Simulation summary

crystal, space group, theory, remark, result
BaPd₂Sb₂, "I4/mmm, no. 139", r2SCAN+rVV10, -, unscreened free-carrier plasma energy ħω_p 4.02 eV; minimum unscreened ħω_p over polarizations 3.04 eV; first (lowest) plasmon energy 11.88 eV; solar absorptance of an opaque sample 48 %; daylight transmission at 10 nm thickness 40 %; bandwidth of hyperbolic dispersion 0.00 eV
Hf6CN2, P-31m, r²SCAN, "metallic, and in good metals electrons carry most of the heat", "Pugh ratio (K/G) 2.35; longitudinal speed of sound 4.56 km s⁻¹; speed of sound (transverse waves) 2.38 km s⁻¹; vm 2.66 km s⁻¹; Debye temperature (ΘD) 316 K; κL,min 0.82 W/m-K"
Mg₈IrSn₂, "Immm, no. 71", r²SCAN, -, plasma frequency ωp 3.82 eV; rms band velocity at the Fermi level 6.48 ×10⁵ m/s; electrical resistivity times electron MFP 23.5 ×10⁻¹⁶ Ω m²; lowest Drude plasma frequency 3.49 eV; Drude plasma energy (maximum over directions) 4.22 eV; ρ0λ along the best axis 20.2 ×10⁻¹⁶ Ω m²
Pb₅S₂Br₆, "C2/m, no. 12", r2SCAN + SOC, -, spin-orbit-induced spin splitting in the valence band 0.00 meV; coefficient α of the SOC-induced valence-band spin splitting 0.00 eV Å; spin-orbit-induced spin splitting in the conduction band 0.00 meV; conduction-band spin-splitting constant α 0.00 eV Å
Tl₂Fe(CO₃)₂, "C2/m, no. 12", r2SCAN+U+rVV10, -, magnitude of the Fe spin magnetic moment with spin-orbit coupling 3.49 Bohr magnetons
Sr₂Au₂In, "P4/mbm, no. 127", r²SCAN, -, maximum ρλ over the transport axes 18.1 ×10⁻¹⁶ Ω m²
CrVSe₄, "P2/m, no. 10", r2SCAN+rVV10, -, per-atom electron population of the occupied Cr(3d) states 4.9; occupied Cr 3d band centre relative to EF -2.16 eV; per-atom electron population of the occupied V(3d) states 3.7; occupied V 3d band centre relative to EF -2.34 eV; per-atom electron population of the occupied Se(4p) states 4.4; occupied Se 4p band centre relative to EF -2.91 eV
BaAgB₉O₁₅, "R3c, no. 161", r²SCAN, -, closest B–O contact distance 1.35 angstrom; closest Ag–O contact distance 2.43 angstrom; closest Ba–O contact distance 2.83 angstrom